Compound & Symmetry & System & Functional & Remark & Formation energy [eV] \\
\hline
monoclinic Ge5Si & No. 8 & neutral Ge vacancy (V_{Ge}) (next to 2 Ge and 2 Si), 30-atom cell, Si-rich & LDA & doubtful: it includes the strain energy of another functional's geometry & 3.39 \\
L12 Ga3Lu & - & neutral Ga self-interstitial (Ga_{i}), 32-atom cell, Lu-rich & SCAN & doubtful: it includes the strain energy of another functional's geometry & 1.60 \\
TaNbN2 & Amm2 & neutral Ta vacancy, under +3% of biaxial strain in the (11-20) plane, 32-atom cell, from the pure elements & PBE & - & 1.90 \\
monoclinic Al4BAs5 & No. 8 & neutral As vacancy (V_{As}) (site 2 of 5), 30-atom cell, from the pure elements & MACE-MPA-0 (machine-learned potential) & - & 1.50 \\
trigonal Ge2SiC & No. 156 & neutral Ge antisite on the Si site (Ge_{Si}) (next to 4 C), 32-atom cell, from the pure elements & PET-OMAD-S (machine-learned potential) & - & 0.64 \\
HfZr3O8 & Pmm2 & neutral O vacancy (site 4 of 6), 24-atom cell, from the pure elements & PBE & - & 6.02 \\
YSi2TaO8 & I-4 & neutral O vacancy (site 1 of 2), 24-atom cell, from the pure elements & AM05 & doubtful: it includes the strain energy of another functional's geometry & 5.64 \\
GaSe & P-6m2 & neutral Ga-on-Se antisite (site 1 of 2), 32-atom cell, Ga-rich & MACE-MPA-0+D3(BJ) (machine-learned potential) & - & 1.50 \\